atomic I adsorbed on Si-terminated C54-TiSi2(111)
functional: r²SCAN+rVV10//rev-vdW-DF2
remark: the same calculation in rev-vdW-DF2 missed its lab check
adsorption energy (negative values indicate binding): -2.45 eV
formation energy (reference species: HI(g), H₂(g)): -1.36 eV